DFT results

| Compound | Space group | Theory | T$_{c}$ (μ* = 0.10) [K] | T$_{c}$ (μ* = 0.16) [K] |
|---|---|---|---|---|
| Ti$_{5}$Al$_{2}$C$_{3}$ MAX phase | - | r²SCAN | 0.00 | 0.00 |
| Zr$_{5}$Al$_{3}$C | P6$_{3}$/mcm | r²SCAN | 7.7 | 5.4 |
| SrAu$_{5}$ | P6/mmm | PBEsol+SOC | 0.15 | 0.00 |
| Hf2Se | P63/mmc | PBEsol+SOC | 0.00 | 0.00 |
| PdAuBi2 | P-3m1 | PBEsol+SOC | 0.80 | 0.21 |
| ZrMoGe | Pnma | r²SCAN | 0.24 | 0.00 |
| Li$_{2}$In | Cmcm | r²SCAN | 0.47 | 0.00 |
| AuCu3-type ScPd$_{3}$ | - | r²SCAN | 0.00 | 0.00 |
| AlB2-type hafnium diboride | - | PBEsol+SOC | 0.00 | 0.00 |
| SrMg$_{2}$Au | Cmcm | PBEsol+SOC | 0.00 | 0.00 |
| Ta$_{5}$Al$_{3}$C | P6$_{3}$/mcm | PBEsol+SOC | 0.29 | 0.00 |
| Heusler ScAg$_{2}$In | - | r²SCAN | 0.12 | 0.00 |